## Ca3CuN2S [P4/mmm]
DFT-PBEsol results
density of electronic states g(E) within roughly 0.4 eV on either side of the Fermi level: 0.464 states/eV per atom
spin polarisation near the Fermi level: -8.15 %
maximum local spin moment: 0.083 μ_B

## cubic Co1 Pt1 Zn2 [Fm3̄m]
DFT-HSE06 results
remark: doubtful: it includes the strain energy of another functional's geometry
formation enthalpy: -0.20 eV atom⁻¹

## Ba4MgAg2 [P63/mmc]
DFT-PBEsol results
density of electronic states g(E) within roughly 0.4 eV on either side of the Fermi level: 0.942 states/eV per atom

## tetragonal Ag1 In1 Zr2 [I4/mmm], lead-on-indium substitution (Pb_{In}), 1 out of 8
mBEEF results
remark: doubtful: it includes the strain energy of another functional's geometry
substitution energy E_sub: 0.05 eV

## ordered MoS₀.₅Se₁.₅, two-dimensional crystal
DFT-PBEsol results
calculated largest eigenvalue gap in the neighborhood of the Fermi level: 1.601 eV
calculated highest occupied to lowest unoccupied eigenvalue gap: 1.601 eV

## hexagonal In3 La3 Rh2(101̄0) slab [P6̄2m], thickness t = 6.6 Å
DFT-HSE06 results
calculated E_gap: 0.00 eV

## trigonal Al3 Cu2 Ta3 [P3m1]
PET-OMAD-S (machine-learned potential) results
elastic stiffness coefficient c44: 42.65 GPa
Poisson's ratio (Voigt–Reuss–Hill average): 0.330
speed of sound (longitudinal, polycrystalline): 4.436 km/s
polycrystalline shear wave velocity: 2.235 km/s
Debye temperature (elastic): 294.1 K

## rhombohedral Ca7 H4 N4 Sr1 [R3m]
DFT-r2SCAN results
me*: 2.01 m_e